DFT results

r2SCAN gives ReMnB4 (space group Pmma) a net magnetization of 0.00 Bohr magnetons per atom.
r2SCAN gives Ag3BiCu3O8 (space group R-3m) a ρ of 6.16 g/cm3, an energy relative to the most stable decomposition products of 92 meV/atom, an E_coh of 3.56 eV per atom and a N(EF) of 0.25 per eV per atom.
r2SCAN gives the (10-11) surface of Y7Ga16Bi (space group P6/mmm) (another cut) a surface energy σ of 1.01 J m⁻².
r2SCAN+U predicts that Ca2Co3O8 (space group P-1) has an E_form of -1.74 eV per atom.
r2SCAN gives the (0001) surface of LiAsTeO6 (space group P-31c) (remark: may be polar) a surface energy σ of 0.99 J m⁻².
r2SCAN predicts that the Ta3Au (001) surface (space group P4/nmm) (slab: large) has an E_ads(H) from r2SCAN of -0.08 eV, a r2SCAN-calculated adsorption energy E_ads for CH3 of 0.83 eV and a r2SCAN adsorption energy of H relative to that of CH3 of -0.91 eV.
r2SCAN gives Na4V2O7 (space group P2_12_12_1) a ρ of 2.70 g/cm3, an energy relative to the most stable decomposition products of 7 meV/atom and an E_coh of 4.99 eV per atom.
r2SCAN predicts that Hf9N8Te8 (space group Pm) has a ρ of 7.82 g/cm3, an energy relative to the most stable decomposition products of 66 meV/atom, an E_coh of 5.92 eV per atom and a N(EF) of 0.19 per eV per atom.
PBEsol predicts that the (211) surface of CaPt2Sn3 (space group Pn-3m) has a WF of 3.87 eV.
HSE06 predicts that LaInO3 (space group R-3) has an E_form of -2.50 eV per atom.
r2SCAN+U predicts that Ba2MnO3 (space group Pnma) has a theoretical minimum vertical gap between the valence and conduction bands of 2.62 eV.
HSE06 predicts that ordered Cs0.5Rb0.5GdO2 (space group Pmmn) has a theoretical band gap of 4.69 eV.
r2SCAN predicts that LaTa2N4 (space group Cmcm) has a theoretical band gap of 0.00 eV.
r2SCAN gives Y4MnS7 (space group Cm) a rigidity modulus of 37 GPa and a Young modulus of 96 GPa.
r2SCAN gives Ca3Al2Hf2SiO12 (space group I-42d) a rigidity modulus of 80 GPa and a Young modulus of 202 GPa.
r2SCAN gives Ba2MgUO6 (space group Fm-3m) (element: O) a surface oxygen vacancy formation energy of 3.08 eV.